At the RPBE level, a single Co adatom on Mo(110) with Zr in a quarter of its top layer (remark: not checked against measurements; functionals disagree on its spin; the added element's arrangement is assumed) shows a hopping diffusion barrier in the easiest direction of 1.043 eV. According to r2SCAN+rVV10, a single Pt adatom on Pt(111) with a quarter monolayer of S (remark: not checked against measurements; the program warned about an electronic state; the added element's arrangement is assumed) has a hopping diffusion barrier in the easiest direction of 0.462 eV.